Computed values

Calculations on substitutional Cr on the Si site in zinc-blende Ge0.5Si0.5 (chemically ordered model, uncharged defect, 2 unpaired e⁻) with PBEsol (partly with r2SCAN force constants) + T-matrix (remark: not checked against measurements; leaves out scattering by the defect's spin or reorientation; from a small supercell, whose images affect the defect strongly; the real, disordered material conducts heat much less well) yield a lowest resonant phonon-scattering frequency (sharp or broad, from the scattering phase shifts) of 2.1 THz. With r2SCAN molecular dynamics, we obtain for the recoil ejection of Cl from the surface of reconstructed bare m-HfO2 (001), with O swapped for 2 Cl at 2.8 nm⁻² (1.06 nm² slab at 0 K, Cl launched at 7.568 eV along the outward normal from 2.26 Å below the top atom, 3 bonds to substrate Hf, single run) a kinetic energy of the Cl along the normal (at 73.26 fs) of 2.13 eV, a kinetic energy of the Cl along the normal (at 89.57 fs) of 1.74 eV and a kinetic energy of the Cl along the normal (at 104.3 fs) of 1.52 eV. Calculations on one impact of a neutral 5 eV H atom on rearranged configuration of F- and NH-bearing amorphous Si3N4 (incidence normal to the surface, impact site 0.1 Å from the uppermost Si atom, passing 0.69 Å from F sitting 0.6 Å above the top and 0.10 Å from Si sitting 0.8 Å below the top, target at 0 K, depths relative to the host's topmost atom, positive down) with r2SCAN molecular dynamics (remark: the total energy wasn't well conserved; one trajectory, not a mean; a learned potential made the glass) yield a kinetic energy of the slab (at 14.6 fs) of 0.36 eV, a kinetic energy of the slab (at 16.9 fs) of 0.34 eV, a kinetic energy of the slab (at 24.1 fs) of 0.60 eV, a kinetic energy of the slab (at 26.4 fs) of 1.02 eV, a kinetic energy of the slab (at 36.7 fs) of 0.72 eV and a kinetic energy of the slab (at 44.1 fs) of 0.78 eV. With RPBE//r2SCAN+rVV10, we obtain for the etch step I(g) → I (on its neighbour Ge), with the surface's Ge-Ge parted (the first reaction of I• near the Ge-Ge back bond of (*Ge)GeI3; once the site has reacted with 2 HI) on Ge(111), with one H on each top Ge atom (1.25 nm² cell) (remark: r2SCAN+rVV10 missed its lab check on barriers; a barrierless path may exist; another bond may react more easily; its electronic state is in doubt; semilocal DFT tends to lower or remove radicals' barriers; without the halogen atom's spin-orbit coupling) a transition-state energy (relative to the separated reactants) of -0.09 eV. Calculations on the band of the symmetric B-Cl stretch of Cl bonded to B (mixed with the Si-B stretch of B bonded to two Cl and Si; motion of the slab's own bonds; the lower in wavenumber of 2 such; one mode per cell) at the reacting site after the step Si-H* + BCl3 → Si-BCl2* + HCl on Si(100)-(2×1), with one H on each dimer atom (1.2 nm² cell) with r2SCAN+rVV10 (remark: not checked against measurements; the product may have lower forms; less sure, as it couples to atoms that were held) yield an infrared intensity (per cell, field normal to the surface) of 3.3 km/mol. With r2SCAN on r2SCAN+rVV10 geometries, we obtain for a surface O atom (bonded to O and 3 La; 1.4 Å below the adsorbate-free surface's top heavy atom) beside reacted F2 (split into 2 × F (on La)) on clean hexagonal La2O3(0001) (adsorbed at a surface density of 0.83 × 10¹⁴ per cm²) (remark: other products may be lower; a little less sure, as it converged slowly) a Bader charge of O (with the core hole, counting its charge) of -0.46 e. With optB86b-vdW on r2SCAN geometries, we obtain for Sn migration by the vacancy mechanism in Ni2Al3 (space group P-3m1) (starting from Sn on Ni's site and a vacancy of Ni, whose lowest pair has Sn moved to Al's site, rich limits set by the pure elements or spontaneous vacancies, ignoring other compounds) (remark: the same calculation in r2SCAN missed its lab check; an upper bound; diffusion in real samples may be far faster) an activation energy of diffusion with equilibrium vacancies (Ni-rich) of 3.24 eV and an activation energy of diffusion with equilibrium vacancies (Al-rich) of 1.70 eV. Calculations on aqueous [VF5(H2O)] + e⁻ = [VF5(H2O)]⁻ with ωB97M-V/SMD//B3LYP-D4 with no outer waters and a literature proton hydration energy (remark: this method missed its lab check; the method's mean absolute error on like measurements is 0.49 V) yield a standard reduction potential vs SHE of 2.61 V. Calculations on MoCl4 adsorbed on Si-terminated tetragonal MoSi2(112) precovered with 16.9 Si per nm² (1.24 nm² cell) with RPBE//rev-vdW-DF2 (remark: the same calculation in rev-vdW-DF2 missed its lab check on clean surfaces; the surface itself rearranges; the layer rearranges into a lower form than its reference; the layer has a lower arrangement that the search missed) yield an adsorption energy (negative if bound) of -0.98 eV. Calculations on one impact of a neutral 50 eV Ar atom on clean (110) surface of molybdenum (normal incidence, aimed at a point 0.1 Å from the middle of the widest gap between the top atoms, trajectory passing 1.56 Å and 1.72 Å from two topmost Mo atoms, slab at 0 K) with r2SCAN molecular dynamics (remark: one trajectory, not a mean) yield a kinetic energy of the reflected Ar of 3.00 eV, a share of its energy that the reflected Ar keeps of 6.0 %, an exit angle of the reflected Ar (from the normal) of 23 degrees and a scattering angle of the reflected Ar (from its incident direction) of 157 degrees. With PW6B95-D3(BJ)//ωB97X-D3(BJ), we obtain for the reactant complex of the gas-phase abstraction Ta((CH3)3CN)(N(CH3)2)3 + CH3 → Ta((CH3)3CN)(CH3NCH2)(N(CH3)2)2 + CH4 (multiplicity = 2) (remark: not checked against measurements) an enthalpy at 298 K relative to the separated reactants of -5.9 kJ/mol. Calculations on single V atom on freestanding GaSe monolayer with one Se vacancy in the top Se layer with r2SCAN+rVV10 (remark: this method missed its lab check) yield a binding energy (at its deepest site, against the free atom, positive if bound) of 4.34 eV, an energy relative to the free atom (at the transition state for passing through) of -1.51 eV, an energy relative to bulk V (at its deepest site) of 0.57 eV, an energy relative to bulk V (at the transition state for passing through) of 3.40 eV, an energy relative to an adatom on the pristine sheet (at its deepest site) of -3.27 eV and an energy relative to an adatom on the pristine sheet (at the transition state for passing through) of -0.44 eV.